Computed values

1. CdP4 (space group P21/c, monoclinic), for T = 300 K: r2SCAN cubic anharmonic force as a percentage of the harmonic force at classical thermal displacements 17, percentage of the inverse lifetime of heat-carrying phonons due to four-phonon collisions 24, off-diagonal contribution to lattice thermal conductivity in percent 11